First-principles data

| Crystal | Case | Method | Remark | Impurity segregation energy at its preferred segregation site, relative to its preferred site in bulk copper (negative if bound) [eV] |
|---|---|---|---|---|
| H at the Σ13 (510)[001] symmetric tilt grain boundary in fcc Cu | 1.02 solute atoms per nm² | r²SCAN | this method missed its lab check | -0.29 |